First-principles data

r²SCAN predicts that a (10-13)-oriented surface of hexagonal vanadium nitride (P6<sub>3</sub>/mmc) has a work function Φ of 3.93 eV. When VN (Fm-3m) is measured, the work function is 2.75 eV (thermionic emission).